Simulation summary

Within HISS, the (10-11) surface of Ta6Ni7 [R-3m] (12.3 Å film) is found to have a work function of 4.29 eV.
Within LDA, the (100) surface plane of Rh1 Ru5 [C2/m] (t$_{film}$ = 14.1 Å) is found to have a work function of 4.74 eV.
Within HSE06, the (100) surface plane of Ni4 Sb2 Y1 [P4$_2$/mnm] (t$_{film}$ = 3.7 Å) is found to have a work function of 4.57 eV.
Within r2SCAN, the (11-20) surface plane of Be6 Ni1 Zn1 [R-3m] (t$_{film}$ = 9.2 Å) is found to have a work function of 5.07 eV.
Within BLYP, the (001) surface of Hf2C [Fd-3m] (13.8 Å film) is found to have a work function of 2.85 eV.
Within HISS, the (110) surface plane of Nb2 Rh3 Zn1 [P4/mmm] (t$_{film}$ = 6.1 Å) is found to have a work function of 4.60 eV.
Within r2SCAN, the (111) surface of NbRh3 [Pm-3m] (11.1 Å film) is found to have a work function of 4.95 eV.
A (110) surface slab of Al3 Zn1 (parent-cubic {100} orientation, with a thickness of about 8 Å) was studied in r2SCAN, where its work function equals 4.52 eV.
A (010) film of Ca2PtP (about 9 Å thick (on the ordered crystal's own axes), with Sr for the outermost Ca) was studied in optB88-vdW, where its work function equals 2.85 eV.
Within r²SCAN+D3(BJ), a two-dimensional structure of Se6 Sn1 V1 Zr1 [Cm] (1 layer thick) is found to have a work function of 5.91 eV.
Within TM, the (001) surface plane of Co1 Ge1 Zr1 [P4/nmm] (t$_{film}$ = 6.4 Å) is found to have a work function of 2.93 eV.
Within PBEsol, the (101) surface plane of Ga1 Zn1 Zr4 [P4/mcc] (t$_{film}$ = 4.1 Å) is found to have a work function of 3.85 eV.
Within HSE06, the (110) surface plane of O1 Pd1 Sc3 [Cmcm] (t$_{film}$ = 12.7 Å) is found to have a work function of 3.36 eV.
Within optB88-vdW, the (010) surface of AgGa4Al3 [C2/m] (4.3 Å film) is found to have a work function of 4.34 eV.
Within HSE12, the (110) surface plane of Ag4 Pd5 Zn1 [P4/mmm] (t$_{film}$ = 4.0 Å) is found to have a work function of 4.47 eV.
Within r2SCAN, the (100) surface plane of Ba2 Bi3 O2 Sr4 [I4/mmm] (t$_{film}$ = 7.6 Å) is found to have a work function of 2.98 eV.